We ran RPBE on r2SCAN geometries on vacancy-assisted Ta migration in platinum dialuminide (PtAl2) [Fm-3m, No. 225] (Al-substitutional, in a pair with V_Al, rich limits at Δμi = 0 or zero vacancy formation energy, whichever is reached first, without other compounds) (remark: the same calculation in r2SCAN missed its lab check; diffusion in real samples may be far faster) and found that its activation energy for diffusion including vacancy formation in the platinum-rich limit is 2.01 eV and its activation energy for diffusion including vacancy formation in the aluminum-rich limit is 3.33 eV.

We ran r2SCAN on r2SCAN+rVV10 geometries on a C atom (in C4H10AlO3; bonded to 2 H, C and Al) of the adsorbed product of the step O-AlEt2* + O3 → O-AlEt(OOOEt)* (earlier: AlEt3 monomer binds at O-H and loses Et as C2H6) on hydroxylated α-cristobalite SiO2(101) (single silanols, 4.9 OH/nm²) (adsorbed at a surface density of 0.61 × 10¹⁴ per cm²) (remark: the product may have lower forms) and found that its Bader atomic charge q(C) in the electronic ground state is -0.68 e, its Bader atomic charge q(C) in the core-hole final state, hole charge counted is -1.32 e and its Bader electrons gained by the adsorbate upon core-hole creation (overestimates the charge transfer) is 0.09.

When the surface step Si(CH3)3(N(C(CH3)(NCH3))(CH3))* → Si(CH3)3* + Me-amd* on Co(0001) (Me-amd: N,N'-dimethylacetamidinate) is calculated with harmonic transition-state theory on optB88-vdW//rev-vdW-DF2 (remark: the same calculation in rev-vdW-DF2 missed its lab check on barriers), the log10(kf/s⁻¹) at 200 °C is 2.3, the log10(kf/s⁻¹) at 300 °C is 4.1, the log10(kf/s⁻¹) at 400 °C is 5.3, the log10 of the backward rate constant in site⁻¹ s⁻¹ at 300 °C and unit coverages is -3.1 and the log10 of the reaction probability per gas-surface collision at 300 °C is -4.8.

We ran r2SCAN+rVV10 on the reaction O-Ti(OiPr)3* + H2O → O-Ti(OH)(OiPr)2* + iPrOH (co-reactant's ligand exchange; following O-H* + Ti(OiPr)4 → O-Ti(OiPr)3* + iPrOH; the grafted Ti is bonded to two O and one OH of the surface) on a-Ta2O5 surface, OH coverage 4.7 nm⁻² (A = 1.27 nm² per surface cell) (remark: one patch of a glass that a learned potential made) and found that its d(Ti–O) at the TS (bond formed) is 1.92 angstrom, its distance between H and O at the transition state, the shorter of two bonds the reaction forms is 0.99 angstrom, its distance between H and O at the transition state, the longer of two bonds the reaction forms is 1.18 angstrom, its transition-state interatomic distance of the O–H bond broken in the reaction, smaller of two values is 1.23 angstrom, its transition-state interatomic distance of the O–H bond broken in the reaction, larger of two values is 1.77 angstrom and its R(Ti-O) in the transition-state geometry, bond broken is 1.98 angstrom.

When P on Ga's site in zinc-blende GaP [F-43m] (charge -1, spin 1/2, about C3v symmetry, nucleus: Ga with 4 P at 2.35 to 2.37 Å, 3.11 Å from the atom with the most spin, mean of 3 alike) is calculated with r2SCAN on HSE06 geometries (remark: the isotropic part lacks core polarization; in a test radical the isotropic part was over 25% off the all-electron value), the Fermi contact term for ⁶⁹Ga is -20.2 MHz and the Ga-69 dipolar hyperfine constant A_dip (A∥ = A_iso + 2A_dip) is -1.83 MHz.

We ran ωB97M-V/SMD//B3LYP-D4 on the second transition state in the aqueous cleavage of the Sn-N bond of SnF3-NHSn(OH)3 (a cluster model of the oxidised surface of a nitride of Sn) by H3PO4 (3 further explicit waters, etchant at 1 mol/L, a path on which the metal first binds the new group; at this point: Sn-N breaks) and found that its Wiberg index of the scissile Sn–N bond to the leaving group is 0.12, its intrinsic atomic orbital (IAO) charge on the Sn center is 2.08 e and its net atomic charge of the leaving N from IAO population analysis is -0.96 e.

We ran HSE06 on an interstitial Cr atom in orthorhombic strontium bismuth tantalum oxide [Cmc21, No. 36] (remark: a lower state may be missing; less sure for a partly filled d or f shell; the host's gap is unsure; this method missed its lab check) and found that its trap level Et − Ev (+2/+1) is 3.13 eV and its trap depth Ec − Et (+2/+1) is 0.63 eV.

When a single Zr adatom on the uncovered wurtzite ZnO(10-10) surface is calculated with r2SCAN+rVV10 (remark: this method missed its lab check on barriers; a lower site may have been missed; the adatom is metastable, as it's lower once it enters or rearranges the surface; it may sink or react before it hops; may depend on the cell and k-mesh; assumes that the spin changes freely along the path), the Ed (hopping, easiest direction) is 1.226 eV.

When the etch step (*Ge)2(*GeH)SiF + HF(g) + H2O(g) → (*Ge)(*GeH)SiF2 + *GeH + H2O(g) (HF breaking the Si-Ge back bond, with H2O as the proton's relay) on (100)-oriented Si0.5Ge0.5 with a 2×1 surface whose dimer atoms each carry one H (attack on the 2.39 Å bond of the Si with pre-reaction bonds to F (1.61 Å) and Ge (2.38, 2.39, 2.45 Å), in a cell of 1.22 nm²) is calculated with r2SCAN+rVV10 (remark: not checked against measurements; one random arrangement of the alloy), the total adsorption energy of the two co-adsorbed reactants (negative for exothermic adsorption) is -0.95 eV, the energy of reaction for infinitely separated reactants and products is -0.84 eV, the reaction energy before product desorption (relative to isolated reactants) is -1.20 eV and the energy required to desorb the volatile reaction product is 0.36 eV.

We ran harmonic transition-state theory on optB88-vdW//rev-vdW-DF2 on SiH2I2* scission to SiH2I* + I* over Ni-terminated δ-phase Ni2Si (100) (lattice axes b < a < c) carrying 5.7 preadsorbed CO per nm² (in-plane cell area 1.05 nm²) (remark: the same calculation in rev-vdW-DF2 missed its lab check on clean surfaces' barriers; the layer rearranges into a higher form than its reference, and a lower one may exist; it may split as it lands) and found that its log10(kf/s⁻¹) at 200 °C is 7.6, its log10(kf/s⁻¹) at 300 °C is 8.6 and its log10(kf/s⁻¹) at 400 °C is 9.2.

When the recoil ejection of Br from the surface of initially bare Ru(0001), then modified (added Br: 1.3 per nm²) (kick along the outward normal to the Br atom, which has 3 Br-Ru bonds to the surface and is outermost, 0.76 nm² cell at 0 K, one trajectory after a recoil of 3.94 eV) is calculated with r2SCAN molecular dynamics, the Br rise (t = 17.17 fs) is 0.51 angstrom, the Br rise (t = 37.62 fs) is 1.05 angstrom, the Br rise (t = 62.57 fs) is 1.58 angstrom, the Br rise (t = 88.28 fs) is 2.02 angstrom and the Br rise (t = 124.07 fs) is 2.52 angstrom.

When Se on S's site next to Se on S's site in 2H-MoS2 [P63/mmc] (2H polytype, at the measured lattice, charge 0) is calculated with r2SCAN (remark: such values missed their lab check, which had only other elements), the Mo 3d ΔBE (initial state, defective minus perfect crystal, 3-atom average at 1.9 Å from the defect center) is -0.13 eV, the S 2p ΔBE (initial state, defective minus perfect crystal, 11-atom average at 3.5 Å from the defect center) is -0.02 eV, the initial-state chemical shift of the molybdenum 3d binding energy for one atom 3.7 Å from the centre of the defect, referenced to the perfect lattice is -0.04 eV, the Mo 3d ΔBE (initial state, defective minus perfect crystal, 2-atom average at 4.8 Å from the defect center) is -0.04 eV, the Mo 3d ΔBE (initial state, defective minus perfect crystal, 2-atom average at 4.9 Å from the defect center) is -0.04 eV and the initial-state chemical shift of the sulfur 2p binding energy for one atom 5.7 Å from the centre of the defect, referenced to the perfect lattice is -0.03 eV.

We ran binary-encounter-Bethe (BEB) theory on G0W0 levels//ωB97X-D3(BJ) on gaseous Hf(NHtBu)(OMe)3 (name: (tert-butylamido)trimethoxohafnium) (remark: not checked against measurements) and found that its total electron-impact ionization cross section at 70 eV is 34.0 Å², its total electron-impact ionization cross section at 100 eV is 33.4 Å², its total electron-impact ionization cross section at 200 eV is 26.9 Å², its total electron-impact ionization cross section at 500 eV is 15.9 Å² and its total electron-impact ionization cross section at 1000 eV is 9.70 Å².

When a pair made of a Si substitutional on Hf and a Ta substitutional on Hf in ferroelectric orthorhombic hafnium(IV) oxide (charge -2, spin 1/2, about C1 symmetry, nucleus: Si with 3 O at 1.75 to 1.83 Å, part of the defect, 3.6 Å from the atom with the most spin) is calculated with DD-PBE0 on HSE06 geometries (remark: the electron may be partly the host's own), the ∫(ρ↑ − ρ↓) dV over the atom's Voronoi cell is 0.001 electrons.

When the aqueous cleavage of the Si-N bond of Si(NH2)2(OH)-NH2 (a cluster model of silicon nitride) by OH⁻ with N(CH3)4⁺ (3 further explicit waters, etchant at 1 mol/L, its parts already together, associative path) is calculated with ωB97M-V/C-PCM//B3LYP-D4 (remark: this method missed its lab check), the relative Gibbs energy of the pre-reactive complex (25 °C, separated reactants as zero) is -2.8 kJ mol⁻¹, the free energy of TS1 (Si–O formation with H transfer) relative to the isolated reactants at 25 °C is 60.3 kJ mol⁻¹, the G_rel of the 1st intermediate (adduct, T = 25 °C, referenced to separated reactants) is 23.5 kJ mol⁻¹, the Gibbs free energy change from the isolated reactants to the second transition state (hydrogen transfer) at 25 °C is 43.9 kJ mol⁻¹, the ΔG(IM2) relative to isolated reactants (adduct, T = 25 °C) is 4.4 kJ mol⁻¹ and the free energy of the third transition state (Si-N bond breaking with hydrogen transfer) with respect to the isolated reactants at 25 °C is 9.1 kJ mol⁻¹.

We ran r2SCAN on r2SCAN+rVV10 geometries on an O atom (bonded to C and Si; accepting an H bond from N, accepting an H bond from O) of intact adsorbed (3-aminopropyl)triethoxysilane on a-Al2O3 with OH coverage of 7.2 nm⁻² (adsorbed at a surface density of 0.45 × 10¹⁴ per cm²) (remark: one small patch, and a learned potential made the glass; the surface is metastable, as it has a lower form) and found that its Bader atomic charge q(O) in the electronic ground state is -1.39 e, its Bader atomic charge q(O) in the core-hole final state, hole charge counted is -0.80 e and its Bader electrons gained by the adsorbate upon core-hole creation (overestimates the charge transfer) is 0.08.

When Ti(N(CH3)2)2Cl2 adsorbed on Al-terminated γ-TiAl(110) precovered with 7.3 Cl per nm² (in-plane cell area 1.37 nm²) is calculated with rev-vdW-DF2 (remark: this method missed its lab check on clean surfaces; the surface itself rearranges; the layer rearranges into a lower form than its reference; the layer has a lower arrangement that the search missed; the search may have missed a lower arrangement of the layer; may include a further rebuilding of the surface; the layer is metastable; it binds differently on the clean surface), the adsorption energy difference from the bare surface (positive if weaker) is 1.44 eV.

When a vacancy of Si in Si2N2O [Cmc21] (in its lowest form at each charge) is calculated with HSE06 (remark: not checked against measurements), the relaxation volume ΔV_rel of the 0 charge state is -10.2 Å^3, the slope of the defect formation energy versus biaxial strain in the (001) plane (tensile positive) for charge state 0 is 349 meV/% and the dE_f/dε (uniaxial stress ∥ [100], tensile ε > 0, q = 0) is -4 meV/%.

We ran r2SCAN ΔSCF on an O atom (bonded to 1 H at 1.01 Å, 1 Ti at 2.05 Å and 2 Hf at 2.33 to 2.34 Å; bonded to the added H; 2.2 Å into the monoclinic HfO2(010) from the electrode's outer plane) at H on O's site (2.0 Å into the monoclinic HfO2(010) from the electrode's outer plane) in a stack of (010)-oriented monoclinic HfO2 between two (001)-oriented TiN electrodes with O added at an areal density of 7.5 nm⁻² (remark: atoms' shifts narrowly missed their lab check; one small model of the interface; includes a wider rearrangement of the stack; atoms move off their sites; the shift's zero is unsure by a few tenths of an eV) and found that its ΔBE(O 1s) vs. the defect-free m-HfO2(010) mean at 3–5.5 Å from the metal is 0.41 eV.

When carborundum (SiC) [F-43m, No. 216] (under hydrostatic tension) is calculated with r2SCAN (remark: on a k-mesh that may miss the band edges), the theoretical E_gap (avg. linear strain = 0%) is 1.72 eV, the theoretical E_gap (avg. linear strain = 0.8%) is 1.74 eV, the theoretical E_gap (avg. linear strain = 2%) is 1.76 eV, the theoretical E_gap (avg. linear strain = 4%) is 1.79 eV, the theoretical E_gap (avg. linear strain = 6%) is 1.81 eV and the theoretical E_gap (avg. linear strain = 8%) is 1.83 eV.

We ran r2SCAN on a pair made of a La substitutional on Zr and an O-site vacancy in zircon-type ZrSiO4 (q = +1) and found that its net Bader charge of one oxygen atom located 2.3 Å from the centre of the defect is -1.50 e, its average net Bader charge of 2 oxygen atoms at a distance of 2.5 Å from the defect centre is -1.50 e, its average net Bader charge of 2 oxygen atoms at a distance of 2.6 Å from the defect centre is -1.49 e, its net Bader charge of one zirconium atom located 3.0 Å from the centre of the defect is 2.73 e, its net Bader charge of one silicon atom located 3.1 Å from the centre of the defect is 3.19 e and its average net Bader charge of 2 oxygen atoms at a distance of 3.2 Å from the defect centre is -1.49 e.

We ran HSE06 on a pair made of a W substitutional on Hf and a native O interstitial in hafnium zirconate (HfZrO4) [Pc, No. 7] (polar orthorhombic phase, Hf and Zr in alternate (001) planes, charge -1, spin 1/2, about C1 symmetry, nucleus: Hf with 7 O at 2.07 to 2.26 Å, 3.6 Å from the atom with the most spin) (remark: hardly checked against measurements for such a metal; the isotropic part lacks core polarization) and found that its isotropic hyperfine coupling constant of ¹⁷⁷Hf is 9.64 MHz and its dipolar ¹⁷⁷Hf hyperfine coupling constant T (A∥ = a_iso + 2T) is 0.60 MHz.

We ran transition-state theory with Eckart tunneling on ωB97M-V//ωB97X-D3(BJ) on the gas-phase protolysis MoH2Cp2 + CH3CH2OH → MoH(CH3CH2O)Cp2 + H2 (remark: this method missed its lab check on rates) and found that its log10 of the per-collision reaction probability at 100 °C in the high-pressure limit is -36.6, its log10 of the per-collision reaction probability at 200 °C in the high-pressure limit is -30.1, its log10 of the per-collision reaction probability at 300 °C in the high-pressure limit is -25.8 and its log10 of the per-collision reaction probability at 400 °C in the high-pressure limit is -22.7.

When the reaction Al(CH3)2Cl* → Al(CH3)Cl* + CH3* on Al-terminated RuAl(100) precovered with 2.5 (EtCp) per nm² (in-plane cell area 1.61 nm²) is calculated with harmonic transition-state theory on r2SCAN+rVV10//rev-vdW-DF2 (remark: the same calculation in rev-vdW-DF2 missed its lab check on clean surfaces' barriers; the barrier may be too high, as the path starts above the reactants' lowest state; the saddle has no imaginary mode on a rigid slab; the layer rearranges into a higher form than its reference, and a lower one may exist; the search may have missed a lower arrangement of the layer; may be too fast, as any rise to the separated fragments isn't counted), the log10(kf/s⁻¹) at 200 °C is -1.4, the log10(kf/s⁻¹) at 300 °C is 1.1, the log10(kf/s⁻¹) at 400 °C is 2.8 and the log10(reaction probability per collision from the gas) at 300 °C, site blocking by the layer ignored is -9.2.

We ran r2SCAN molecular dynamics on the recoil ejection of H from the surface of Si(111), with one H on each top Si atom, then modified (added H: 1.7 per nm²) (kick along the outward normal to the H atom, which has 1 H-Si bond to the surface and is outermost, 1.15 nm² cell at 0 K) (remark: this method missed its lab check on differences between elements' cohesive energies) and found that its energy threshold for recoil-induced ejection (E_thr) is 3.50 eV and its ratio of threshold recoil energy to frozen-atom removal energy is 1.01.

When Ge on Al's site next to O on N's site in wurtzite AlN [P63mc] (charge -1, spin 1/2, about C1 symmetry, nucleus: N with 4 Al at 1.88 to 1.90 Å, 3.47 Å from the atom with the most spin) is calculated with r2SCAN on HSE06 geometries (remark: this charge is never the stable one; in a test radical the isotropic part was over 25% off the all-electron value), the isotropic ¹⁴N hfcc is 19.8 MHz and the ¹⁴N anisotropic hyperfine constant b (A∥ = a + 2b) is 1.58 MHz.

We ran harmonic transition-state theory on optB88-vdW//rev-vdW-DF2 on CCC(a) → C2(a) + C(a) on the nickel (111) surface (remark: the same calculation in rev-vdW-DF2 missed its lab check on barriers; the surface itself rearranges) and found that its log10(kf/s⁻¹) at 200 °C is -2.4, its log10(kf/s⁻¹) at 300 °C is 0.2 and its log10(kf/s⁻¹) at 400 °C is 2.1.

We ran HSE06 on r2SCAN geometries on an In atom (bonded to 5 O; to 6 O without the defect; 2.59 Å from the defect) at an O vacancy holding two H (charge +2; as one H on metal and a hydroxyl; the missing O was bonded to 3 In and 1 Zn; nearest metals In at 2.2 Å, In at 2.4 Å, Zn at 2.5 Å, In at 3.1 Å and In at 3.2 Å) in amorphous phase of In-Ga-Zn-O with 1:3:6 cation stoichiometry (remark: such values missed their lab check, which had only other elements; a learned potential made the glass) and found that its ¹¹⁵In quadrupolar coupling constant C_Q is 271 MHz.

We ran CCSD(T)//ωB97X-D3(BJ) on the gas-phase dissociative ionization e⁻ + Ti(NMe2)2 → Ti(NMe2) + NMe2⁺ (rearranged) + 2 e⁻ (remark: not checked against measurements; a ground state's spin is unsure) and found that its thermochemical threshold at 0 K is 9.54 eV.

When a Zr substitutional on Nb in B-diniobium pentoxide is calculated with DD-RSH-CAM, the magnitude of the Zr displacement from its lattice site for defect charge +1 is 0.15 angstrom.

We ran r2SCAN on a Zn atom (bonded to 4 O; 3.97 Å from the defect) at an O vacancy holding two H (charge +2; as one H on metal and a hydroxyl; the missing O was bonded to 2 Ga and 1 Zn; nearest metals Ga at 1.8 Å, Ga at 2.1 Å, Zn at 2.5 Å, Ga at 2.9 Å and Ga at 3.1 Å) in amorphous Ga-Zn-O with Ga:Zn = 5:1 (remark: not checked against measurements; a learned potential made the glass; without the cell's charged background, about 0.2 eV higher per unit of positive charge; with the core hole its sign may differ) and found that its initial-state contribution to the Zn 1s binding energy shift from the average over Zn atoms in the defect-free film is 0.42 eV and its Zn 1s binding energy shift in the initial-state approximation, relative to the same atom without the defect is 0.08 eV.

When diffusion of the interstitial B along the Σ3 (112)[1-10] symmetric tilt grain boundary in L12 Al3Sc is calculated with PBEsol (remark: not checked against measurements), the segregation energy relative to the same defect in bulk Al3Sc (negative = favourable) is -1.16 eV.